DFT results

| Formula | Case | Method | net atomic charge of F from Bader analysis, defect charge state +1 [e] | net atomic charge of F from Bader analysis, defect charge state -1 [e] |
|---|---|---|---|---|
| CdTe (cadmium telluride) | F in an interstitial position | r2SCAN+rVV10 | -0.74 | -0.83 |